Compound & Symmetry & Theory & Volume [A^3/atom] \\
\hline
EuCu4Ga8 & Fmmm & PBE+U & 16 \\